DFT results

With DFT (LDA), we obtain for ordered CdSe0.2Te0.8 [I4/mmm, #139] (at 4 GPa) a V/N of 24.3 Å³ per atom.